BiCdPb₃ (P2₁/m) was studied in DFT-HSE06, where its ΔHf equals 0.04 eV atom⁻¹.
Al₆Pt₂Mo₂Nb (Cm) was studied in PET-OMat-S (machine-learned potential), where its bulk modulus B equals 150 GPa.
Within DFT-r2SCAN, Mn2N (P-31m) (spins 120° order) (remark: doubtful) is found to have a volume per atom of 10.9 Å^3/atom.
Fe₂As₂TeSe (P1̄) was studied in DFT-PBEsol, where its volume per atom equals 16.5 Å^3/atom.
Within SevenNet-l3i5 (machine-learned potential), BiSrCs (P4/nmm) (3 GPa) is found to have a C44 of 2.15 GPa and a Hill-averaged Poisson ratio of 0.405.
Ga₃InAsSb₃ (P3m1) was studied in DFT-PBEsol, where its volume per atom equals 28.6 Å^3/atom.
Within DFT-HSE06, ordered YAs₀.₂₅Sb₀.₇₅ (Cmmm) (remark: doubtful: it includes the strain energy of another functional's geometry) is found to have a ΔHf of -1.48 eV atom⁻¹.
Ag₂SrTe₂ (I4/mmm) was studied in DFT-r2SCAN, where its volume per atom equals 27.9 Å^3/atom.
Within DFT-HSE06, Pb₄GeS₂Se₃ (R3̄m) is found to have a calculated min. direct gap of 0.682 eV, a Voigt–Reuss–Hill shear modulus of 33.68 GPa, an E_Hill of 84.02 GPa, a C11 of 96.70 GPa, a C12 of 27.13 GPa and a C13 of 41.08 GPa.
Measurements on SnO2 (tetragonal, P42/mnm) find a formation enthalpy of -580.7 kJ/mol (298 K). SnO₂ (stannic oxide) (Pbca) was studied in DFT (LDA) (remark: doubtful: it includes the strain energy of another functional's geometry), where its ΔHf equals -1.94 eV atom⁻¹.
Within DFT-HSE06, MnTl₂SiS₄ (I4̄2m) is found to have a magnetic moment per atom of 0.00 μB/atom.
Within DFT-r2SCAN, MnUBa₂O₆ (Fm3̄m) is found to have a magnetic moment per atom of 0.50 μB/atom.